DFT results

Q: What does r2SCAN give for CdSn4Se5 (R-3m)?
A: The density is 6.165 g/cm³, the mean distance to the nearest neighbour is 2.967 Å, the lattice constant a is 4.224 Å, the lattice constant c is 51.37 Å and the mean distance from the Cd site to its 6 nearest neighbours is 2.888 Å.

Task: estimate the HSE06 result for monoclinic Ag2PbSiSe2Te2 (C2, #5).
Answer: volume 29 Å³/atom

Task: estimate the r²SCAN+D3(BJ) result for rhombohedral GeTiSe3 (R-3, #148) (at 3 GPa).
Answer: calculated band gap 0.0 eV

Task: estimate the PBEsol result for rhombohedral Cr2HfVN4 (R3m, #160).
Answer: density of states within about 0.2 eV of the Fermi level 0.575 states/eV per atom, spin polarisation near the Fermi level 20.14 % and largest spin moment on one atom 2.349 μB